{"formula": "C interstitial near the nitrided SiO2/4H-SiC interface on the polar faces", "case": "0.6 Å into the amorphous SiO2 from interface 2, the C face, (000-1), of 4H-SiC against nitrided SiO2, bonded to 1 C + 3 Si at charge +2, bonded to 1 C + 2 Si at charge -4", "xc": "DFT (r2SCAN)", "remark": "one site in one model; includes a wider rearrangement of the stack; its depth differs with its charge; the same calculation in HSE06 missed its lab check", "spacing of the (q/q−1) and (q+1/q) charge transition levels, U_eff = ε(q/q−1) − ε(q+1/q), at q = +1 [eV]": 0.08}